r2SCAN with spin–orbit coupling gives free holes in NASICON-type LiTi2P3O12 a 300 K Seebeck coefficient when doped to 1e+18 carriers per cubic centimeter of 603 uV/K, a 300 K Seebeck coefficient when doped to 1e+19 carriers per cubic centimeter of 405 uV/K, a 300 K Seebeck coefficient when doped to 1e+20 carriers per cubic centimeter of 214 uV/K and a 300 K Seebeck coefficient when doped to 1e+21 carriers per cubic centimeter of 72 uV/K.

r2SCAN meta-GGA gives β-SiB3 (T = 600 K) a κ_ph ∥ a of 18 W/mK, a b-axis lattice thermal conductivity of 16 W/mK and a lattice thermal conductivity along the c axis of 22 W/mK.

r2SCAN meta-GGA predicts that HfCa2O4 (Pbca) has a low-frequency dielectric constant of 18.

r2SCAN+U gives Mo3Zn2O8 (P63mc) a Zn-projected ⟨ω_ph⟩ of 183 cm-1, a Mo-projected ⟨ω_ph⟩ of 280 cm-1 and an O-projected ⟨ω_ph⟩ of 479 cm-1.

r2SCAN meta-GGA predicts that TbSF (P4/nmm) (T = 300 K) has a κ_L of 5.3 W/mK, an isotopically pure κ_ph of 5.3 W/mK, a phonon thermal conductivity for a grain size of 100 nm of 3.8 W/mK, a phonon thermal diffusivity of 2.3 mm²/s, a C_V per unit volume of 2.29 MJ/(m³ K) and a C_v-weighted anharmonic phonon linewidth as % of frequency of 2.4.

r2SCAN and r2SCAN+rVV10 predicts that SnBa2Se3F2 (Pnma) has a maximum polar LO phonon wavenumber of 319 cm-1.

r2SCAN meta-GGA predicts that TaRu3 (P-6m2) has a mean coefficient of linear thermal expansion at 1000 K of 6.8 ppm/°C and a mean coefficient of linear thermal expansion at 1300 K of 6.9 ppm/°C.

r2SCAN meta-GGA predicts that Ti3InN (Pm-3m) has an rms vibrational amplitude of titanium along a single axis at T = 298 K of 0.079 Å, an rms vibrational amplitude of indium along a single axis at T = 298 K of 0.072 Å and an rms vibrational amplitude of nitrogen along a single axis at T = 298 K of 0.078 Å.

r2SCAN+U predicts that MnSrSeO6 (P312) (T = 600 K) has a cubic force at classical thermal amplitudes (% of harmonic) of 17, a four-phonon scattering as a percentage of all scattering of heat-carrying phonons of 9 and an off-diagonal contribution to lattice thermal conductivity in percent of 6.

r2SCAN+rVV10 predicts that Cs2Pt3S4 (Fmmm) has a d_NN(Pt–S) of 2.36 Å and a d_NN(Cs–S) of 3.65 Å.

r2SCAN meta-GGA gives Li3GaB2O6 (P-1) a maximum polar LO phonon wavenumber of 1477 cm-1.

r2SCAN meta-GGA predicts that MgSrB2O5 (P21/c) (T = 300 K) has a wavenumber below which modes carry 50% of the heat in a polycrystal with 100 nm grains of 66 cm-1 and a wavenumber below which modes carry 90% of the heat in a polycrystal with 100 nm grains of 245 cm-1.